With vdW-DF, we obtain for a 2D slab of WSSe (bilayer, 0° twist, Se atop W) (remark: doubtful) an ionization energy of 5.9 eV.
With DFT-PBE, we obtain for FeCoNi (I4mm) a density of states within about 0.4 eV of the Fermi level of 1.024 states/eV per atom, a spin polarisation near the Fermi level of -59.53 % and a largest spin moment on one atom of 2.589 μB.
With DFT-r2SCAN, we obtain for InAlP₂ (P-4m2) a hole mass (harmonic mean over directions) of 0.271 m_e.
With DFT-PBEsol, we obtain for MgZnCd₂Te₄ (P-4m2) (1/1 superlattice) a bulk modulus of 42 GPa.
With AM05, we obtain for LiBiTe₂ (I4₁/amd) a volume of 30 Å³ per atom.
Calculations on a 2D slab of Cd₂AsBr (bilayer, 0° twist, Cd atop Br) with PBE+D3(BJ) yield a binding energy of the two layers of 0.267 J/m².
With rev-vdW-DF2, we obtain for WMoS₂Te₂ (P3m1) a volume of 21 Å³ per atom.
Calculations on Re₃Ga (I4/mmm) with PET-OMat-S (machine-learned potential) yield a formation energy of 0.3 eV per atom.
Calculations on a sheet of WSeTe (two layers, parallel, Te over Se) with optB88-vdW (remark: doubtful) yield an electron affinity of 4.8 eV.
With MACE-MPA-0 (machine-learned potential), we obtain for Si₆GeCSn₄ (Pc) (2/2 superlattice) a bulk modulus of 59 GPa.
With DFT-PBE, we obtain for a 2D slab of platinum(IV) selenide (2L, θ = 180°, Se aligned over a deeper Se atom) (remark: doubtful) an electron affinity of 4.3 eV.
With PBE0@PBE, we obtain for MgZnO₂ (P-4m2) a theoretical band gap of 4.5 eV. Measurements on Mg0.5Zn0.5O (alloy) find a band gap of 4.5 eV (film, metastable solid solution).
With MACE-MPA-0 (machine-learned potential), we obtain for HfZrSnSiO₈ (Pmm2) (2/2 superlattice) a shear modulus (Hill average) of 56.65 GPa, a Young's modulus (Hill average) of 154.9 GPa, a Poisson's ratio (Hill average) of 0.368, a longitudinal speed of sound in a polycrystal of 6.688 km/s, a transverse speed of sound in a polycrystal of 3.060 km/s and an elastic Debye temperature of 442.9 K.
Calculations on MoWO6 (P21/m) (2 + 2 superlattice) with DFT-PBE yield a formation energy of -2.0 eV per atom.
With r2SCAN+rVV10, we obtain for a 2D slab of indium(II) selenide (double layer, interlayer rotation 180°, Se at the In top site) a theoretical band gap of 1.5 eV.
With DFT-PBE, we obtain for L10 CoPt (1/1 superlattice) a formation energy of -0.1 eV per atom.
With DFT-PBEsol, we obtain for Ag₂TaNbO₆ (R-3) (1/1 superlattice) an electron effective mass of 0.45 electron masses.
Calculations on Y₃SiGeF (P-4m2) (2/2 superlattice) with DFT-PBEsol yield a formation energy of -1.2 eV per atom.
Calculations on Mg3Sb2As2P2 (Cmm2) (1 + 1 superlattice) with PET-OMAD-S (machine-learned potential) yield a volume of 26 Å³ per atom.
Calculations on a 2D slab of vanadium(IV) sulfide with DFT (LDA) (remark: doubtful: it includes the strain energy of another functional's geometry) yield a formation energy of -1.0 eV per atom.
Calculations on a 2D slab of niobium(IV) sulfide with DFT-PBEsol yield a theoretical band gap of 0.0 eV.
Calculations on a 2D slab of cadmium dibromide (bilayer, 0° twist, Br atop Cd) with r2SCAN+D3(BJ) yield a binding energy of the two layers of 0.185 J/m².
Calculations on a 2D slab of cobalt ditelluride (parallel bilayer, Te-on-Te stacking) with DFT (LDA) yield a density of states within about 0.2 eV of the Fermi level of 0.654 states/eV per atom.
Calculations on Zr₄C₂SeS (P-6m2) (1/1 superlattice) with MACE-MPA-0 (machine-learned potential) yield a volume of 16 Å³ per atom.